DFT results

CaNi4O8 [R-3m, #166] by r2SCAN+U -> bulk elastic modulus 107 GPa
YCu2O4 [C2/c] by r2SCAN+U -> bulk elastic modulus 173 GPa
CoRuPS [Pmn21, #31] by DFT-r2SCAN -> bulk elastic modulus 141 GPa
Ba3NbO6 [P1, #1] by DFT-r2SCAN -> bulk elastic modulus 83 GPa
Cs4Hg3ZnIn2Al2Te12 [C2/c] by DFT-r2SCAN -> bulk elastic modulus 21 GPa
Sc6SeS5 [P-3m1, #164] by DFT-r2SCAN -> bulk elastic modulus 102 GPa
VRuB4 [Pmmn, #59] by DFT-r2SCAN -> bulk elastic modulus 282 GPa
NaHg7 [P-6m2, #187] by DFT-r2SCAN -> bulk elastic modulus 23 GPa
Ti2V2W2Zn [I4/mmm] by DFT (LDA) -> bulk elastic modulus 192 GPa
Mg2NbO2F3 [Pmn21] by DFT-r2SCAN -> bulk elastic modulus 125 GPa
Ta3Tc [P4/mmm, #123] by DFT-r2SCAN -> bulk elastic modulus 234 GPa
SrB2O4 (strontium metaborate) [Pbcn, #60] by DFT-r2SCAN -> bulk elastic modulus 76 GPa